Computed values

crystal; theory; remark; result
SiC(11−20) (4H structure)/Ir(111) interface; r2SCAN+rVV10; this method failed its lab check; "work of separation 3.59 J/m2; work of adhesion (capped at twice the metal surface energy) 3.59 J/m2; contact angle (CA) 76 degrees"
Pt2Si(100) (ThH2 structure)/Ir(111) interface; r2SCAN+rVV10; -; "work of separation 3.91 J/m2; work of adhesion (capped at twice the metal surface energy) 3.91 J/m2; contact angle (CA) 70 degrees; interface distance d_int 2.12 Å"
Zn3Mo2O9(001)/K3OI(100); r2SCAN+rVV10; -; "work of separation 2.00 J/m2; closest atomic contact across the interface 1.84 Å; interface dipole Δ 2.75 eV"
LaRh(001)/MoO3(100); r2SCAN+rVV10; this method failed a lab check: work of separation; work of separation 3.12 J/m2
WN(10-10)/Sb2AsS2(20-1); r2SCAN+rVV10; this method failed a lab check: work of separation; work of separation 0.55 J/m2
4H SiC(11-20)/InPO4(011); r2SCAN+rVV10; -; "work of separation 1.74 J/m2; closest atomic contact across the interface 1.68 Å; interface dipole Δ -0.60 eV"
Fm-3m K2Se(110) on F-43m BP(110); r2SCAN+rVV10; -; "work of separation 0.71 J/m2; closest atomic contact across the interface 2.18 Å; interface dipole Δ -2.78 eV"
MoB(112) (α-MoB structure)/CuAu(101) interface; r2SCAN+rVV10; -; "work of separation 3.06 J/m2; work of adhesion (capped at twice the metal surface energy) 2.81 J/m2; contact angle (CA) 0 degrees; interface distance d_int 1.83 Å"
I4/mcm Ta2Ni(101) on Pmmn Ag3Sn(100); r2SCAN+rVV10; -; "work of separation 3.05 J/m2; closest atomic contact across the interface 2.60 Å; work function difference (Ta2Ni minus Ag3Sn) -0.15 eV"
KHoS2(10-14)/SrMg2As2(0001); r2SCAN+rVV10; -; "work of separation 0.79 J/m2; closest atomic contact across the interface 2.51 Å; interface dipole Δ -0.41 eV"
bcc W(111)/WP2(111); r2SCAN+rVV10; -; "work of separation 4.11 J/m2; closest atomic contact across the interface 2.31 Å; work function difference (W minus WP2) -0.34 eV"
TaSi2(0001)/NdGa2(0001); r2SCAN+rVV10; -; "work of separation 2.96 J/m2; closest atomic contact across the interface 2.78 Å; work function difference (TaSi2 minus NdGa2) 0.81 eV"
F-43m CuI(110) on Fd-3m MgSc2S4(110); r2SCAN+rVV10; -; "work of separation 0.51 J/m2; closest atomic contact across the interface 2.18 Å; interface dipole Δ 0.64 eV"
ZrSi2(021)/V2B3(010); r2SCAN+rVV10; -; "work of separation 4.20 J/m2; closest atomic contact across the interface 2.12 Å; work function difference (ZrSi2 minus V2B3) 0.73 eV"
P6/mmm YSi2(10-11) on P4/nmm WO3(001); r2SCAN+rVV10; this method failed a lab check: work of separation; work of separation 1.39 J/m2
AlGa3N4(010) [wurtzite (11-20)]/RbO(011); r2SCAN+rVV10; -; "work of separation 0.60 J/m2; closest atomic contact across the interface 1.93 Å; interface dipole Δ 2.49 eV"